First-principles data

La9AlSn2(101) slab (space group P4/mmm), LaAl-terminated, with 2 La beneath and, on the other side, terminated by 2 La, with LaSn, 2 La and LaSn beneath; r²SCAN; mean surface excess energy per unit area: 0.90 J m⁻²; average of the principal surface stresses (mean of both faces, tension positive): 1.0 N/m